Simulation summary

Task: estimate the r2SCAN+rVV10 result for a freestanding HfO2 membrane with (011) faces and 8 cation layers, derived from the polar oIII polymorph (Pca2_1) (P ∥ c, F⁻(ads) on the P+ face and substitutional F_O on the P− face, 1 of each per 37 Å² cell) (remark: not checked against measurements).
Answer: spacing between cation layers 7 and 8 (counted from the polarization's positive face) 1.604 Å

Q: What does r2SCAN give for a Zn atom (bonded to 5 O at 1.94 to 2.18 Å) in amorphous In-Ga-Zn oxide (In:Ga:Zn = 1:1:2) (defect-free, quenched sample 4) (remark: such values missed their lab check; a learned potential made the glass)?
A: The quadrupole coupling C_Q of ⁶⁷Zn is -11.7 MHz and the field-gradient asymmetry η is 0.64.